DFT results

Compound, Symmetry, System, Method, Remark, Result, measured
F4KSm(001) surface, "Pnma, no. 62", 15.3 Å film, HSEsol, -, E_vac − E_VBM 7.8 eV, -
Cs5CuSb2, "R-3m, no. 166", -, HSE06 hybrid DFT, -, formation energy from the elements -0.4 eV/atom, -
MgY3Ir2, P4/mmm, "(110) surface, 9.8 Å film", r2SCAN+rVV10, -, DOS within ~0.2 eV of EF 0.675 states/eV per atom, -
graphite (carbon), "P6_3/mmc, no. 194", -, DFT-LDA, doubtful, k at 193 nm 0.505, -
MgPd2Ga, Fm-3m, -, optPBE-vdW, -, DOS within ~0.4 eV of EF 0.404 states/eV per atom, -
Ge2InSr5, "Fmmm, no. 69", -, HSE06 hybrid DFT, -, DOS within ~0.4 eV of EF 0.598 states/eV per atom, -
Cu8HfIn3, "P3m1, no. 156", -, r2SCAN meta-GGA, -, length of lattice vector a 4.963 Å; lattice constant c 8.187 Å, -
Ge6Ta5V5, "Amm2, no. 38", "Sn incorporated on the Ge sublattice (site 2 of 4), 1 in 12", HSE06 hybrid DFT, doubtful: it includes the strain energy of another functional's geometry, ΔE_sub 1.7 eV, -
SrMgIrO6, P312, -, MACE-MPA-0 (machine-learned potential), -, isotropic shear modulus μ (Hill approximation) 28.16 GPa; Young's modulus (Voigt–Reuss–Hill average) 75.27 GPa; elastic stiffness c11 127.8 GPa; elastic stiffness c12 66.87 GPa; elastic stiffness c13 54.22 GPa; elastic stiffness c33 96.06 GPa, -
AgGa10La2, "C2/m, no. 12", -, r2SCAN meta-GGA, -, length of lattice vector a 6.387 Å; lattice constant b 6.375 Å; lattice constant c 13.18 Å, -
Sn3GeS3Se5, Pm, -, r2SCAN+D3(BJ), -, length of lattice vector a 6.418 Å; lattice constant b 3.713 Å; lattice constant c 12.24 Å, -
Cl2FRb(010) surface, "Cm, no. 8", 9.2 Å film, GGA-PBEsol, -, γ_surf 0.1 J m-2, -
SrVSi2O7, Cmcm, "P substituting for O (site 4 of 4), 1 in 28", WC, doubtful: it includes the strain energy of another functional's geometry, ΔE_sub 6.2 eV, -
AsGa4In4P7, "Cm, no. 8", -, r2SCAN meta-GGA, -, length of lattice vector a 13.42 Å; lattice constant b 4.036 Å; lattice constant c 13.97 Å, -
Ce4Fe3B6, R-3m, "neutral Fe vacancy (6-fold site), 52-atom cell", GGA-PBEsol, -, average outward movement of the atoms coordinating the defect site -0.054 Å; largest displacement of a host atom 0.104 Å, -
Cd5HgSe6, P31m, "Au substituting for Cd (site 2 of 2), 1 in 15", HSE06 hybrid DFT, -, calculated largest gap near EF 0.765 eV; calculated HOMO-LUMO energy gap ΔEHL 0.000 eV; maximum spin magnetic moment on a single atom 0.194 Bohr magnetons, -
Ag2S3(100) surface, "Fdd2, no. 43", 6.0 Å film, r2SCAN+D4, -, calculated minimum direct energy gap 1.306 eV, -
Ba2O4Ta(001) surface, "I4/mmm, no. 139", 6.6 Å film, HISS, -, calculated energy band gap 0.0 eV, -
ordered MoSe0.5S1.5, "Pm, no. 6", "ultrathin sheet, 3 layers", mTASK, doubtful, electron affinity χ 4.9 eV, -
B2F8V, "C2/m, no. 12", "neutral Cu in an interstitial position, 33-atom cell", r2SCAN+rVV10, -, calculated largest gap near EF 1.173 eV; calculated HOMO-LUMO energy gap ΔEHL 1.173 eV, -
Mo2NbV5, "I4/mmm, no. 139", "neutral missing Nb atom, 32-atom cell", r2SCAN+SOC, -, DOS within ~0.4 eV of EF 1.263 states/eV per atom, -
wurtzite-stannite copper zinc germanium sulfide, "Pmn2_1, no. 31", "Fe incorporated on the Cu sublattice, 1 in 8", r2SCAN+rVV10, -, calculated largest gap near EF 0.219 eV; calculated HOMO-LUMO energy gap ΔEHL 0.219 eV, "undoped Cu2ZnGeS4 (orthorhombic, Pmn21): band gap = 2.2 eV"
Au2CoSc3, "P4/mmm, no. 123", "Zn incorporated on the Au sublattice, 5.56% Zn", HSE06 hybrid DFT, -, DOS within ~0.4 eV of EF 0.417 states/eV per atom; spin polarization near the Fermi level 15.05 %; maximum spin magnetic moment on a single atom 1.619 Bohr magnetons, -
Nb5Ti, "C2/m, no. 12", "Zr incorporated on the Ti sublattice, 1 in 4", r2SCAN meta-GGA, -, ΔE_sub 0.3 eV, -
Y4SiSe3, I4/mmm, "(100) surface, 11.4 Å film", r2SCAN meta-GGA, -, DOS within ~0.2 eV of EF 0.316 states/eV per atom, -
Au3GeSc4(10-10) surface, "R-3m, no. 166", 6.8 Å film, PET-MAD-S 1.6 (machine-learned potential), -, γ_surf 1.3 J m-2, -
Nb4Ru5Zn, P4/mmm, "(101) surface, 12.3 Å film", HSE06 hybrid DFT, -, E_vac − EF 3.8 eV, -
Y2Zn3Zr, "P-3m1, no. 164", -, DFT-LDA, doubtful: it includes the strain energy of another functional's geometry, formation energy from the elements -0.3 eV/atom, -
TaMo3C2N2, P-6m2, "(11-20) surface, 7.2 Å film", TM, -, E_vac − EF 4.0 eV, -
AgBi2ClSe3(010) surface, "P2_1/m, no. 11", 4.1 Å film, r2SCAN meta-GGA, -, E_vac − E_VBM 5.6 eV, -
beta1-AlCu3, -, "Rh incorporated on the Cu sublattice (next to 8 Cu), 1 in 24", r2SCAN meta-GGA, doubtful, ΔE_sub -0.7 eV, -
YSc4InN6, Pm, "Zr substituting for Sc (site 2 of 4), 1 in 16", HSE06 hybrid DFT, doubtful: it includes the strain energy of another functional's geometry, ΔE_sub 0.3 eV, -